DFT results

CoAuTe4 (P2/m) was studied in r²SCAN+rVV10, where its mass per unit volume equals 8.38 g cm⁻³, its E_coh equals 3.26 eV per atom and its density of states at the Fermi level equals 0.251 per eV per atom.

Within DFT-r2SCAN, orthorhombic TbHfTaN4 (Pbca) (remark: 4f moments left out) is found to have a net spin moment of 0.00 μB/atom.

triclinic Nb3Cr2In (P-1) was studied in DFT-r2SCAN, where its ΔHf equals 0.07 eV per atom.

Within DFT-r2SCAN, monoclinic In2NbO5 (Pc) is found to have a cell volume per atom of 14.2 A^3/atom.

cubic Mn4TiN4 (P-43m) was studied in DFT-r2SCAN, where its net spin moment equals 1.11 μB/atom.

Co5Al2Te3 (P63mc) was studied in r²SCAN+rVV10 (remark: the magnetic order is undecided), where its net spin moment equals 0.38 μB/atom.

Within DFT-r2SCAN, tetragonal Sm5Co7BH9 (P4/nmm) (remark: 4f moments left out; the magnetic order is undecided) is found to have a net spin moment of 0.55 μB/atom.

cubic Ti5Cu8Ga3 (Pm-3m) was studied in DFT-r2SCAN, where its G equals 44.6 GPa and its elastic modulus (E) equals 122 GPa.

Within DFT-r2SCAN, tetragonal ZrAu2Al2 (I4/mmm) is found to have a mass per unit volume of 10.19 g cm⁻³, an energy relative to competing phases of 149 meV per atom, an E_coh of 4.39 eV per atom and a density of states at the Fermi level of 0.35 per eV per atom.

Within DFT-r2SCAN, trigonal TaTc2O9 (P-3m1) is found to have a cell volume per atom of 12.5 A^3/atom.

InSn2Te (P-3m1) (start: HSE06) was studied in G₀W₀@HSE06 with spin-orbit coupling, where its energy margin of the class assignment at the G0W0 level equals 0.02 eV and its E_inv (G0W0, negative for inverted bands) equals -0.02 eV.

Within DFT-r2SCAN, a (110)-oriented surface of tetragonal MgZn2BeTe4 (I-4) is found to have a surface energy per unit area of 0.34 J m⁻².

InMo3N5 (P3m1) was studied in DFT-r2SCAN, where its net spin moment equals 0.00 μB/atom.

Within DFT-r2SCAN, kotulskite (PdTe) (P63/mmc) is found to have an Allen-Dynes logarithmic average frequency ωln calculated with the r2SCAN functional of 9.4 meV, a clean-limit London penetration depth (r2SCAN) of 46 nm, an intrinsic coherence length ξ0 from r²SCAN of 112 nm, a Fermi-surface variation of the superconducting energy gap Δ calculated with r2SCAN of 37 % and a λ⟨ω²⟩ (r2SCAN) of 97 meV².

Within revTPSS, Mg2PdPt (I4/mmm) is found to have a cell volume per atom of 15.5 A^3/atom.

hexagonal ScZrMn3Co (P6_3mc) was studied in DFT-r2SCAN, where its bulk modulus K equals 95 GPa.